Simulation summary

Compound; Space group; Case; Method; Remark; Result
ZrMoN2; P4/mmm; -; MGGAC; doubtful; mean Fermi velocity 4.807 10⁵ m/s
Ca2SiTe4; Imma; Imma ordering, 62% unlike pairs; MACE-MPA-0 (machine-learned potential); -; formation energy -0.65 eV/atom
SrHfPb2O6; F-43m; -; DFT (PBEsol); doubtful; hole mass (harmonic mean over directions) 1.437 m_e
carbon diselenide; Cmce; -; rVV10; -; calculated band gap 1.64 eV
1T-tin diselenide; P-3m1; -; rev-vdW-DF2; without LO-TO splitting; highest zone-center phonon 234 cm-1
KMnOSe; P4/nmm; -; r2SCAN meta-GGA; not the ground state; calculated band gap 0.00 eV
Ta4Mo; R-3m; -; DFT (PBEsol); -; volume 17.1 Å³/atom
ScZr7; Immm; -; OFR2; -; density of states within about 0.2 eV of the Fermi level 0.737 states/eV per atom